With r2SCAN+rVV10, we obtain for the perovskite compound KNbO3 ((111) thin film, 0% in-plane biaxial strain, Cm symmetry) (remark: not checked against measurements; functionals give different space groups) a mean potassium–ligand distance of 2.827 Å, a length of the shortest bond to any potassium atom of 2.752 Å, an ECoN(K) of 11.8, a largest K displacement magnitude u_max from ideal positions of 0.10 Å, a mean niobium–ligand distance of 1.969 Å and a length of the shortest bond to any niobium atom of 1.895 Å.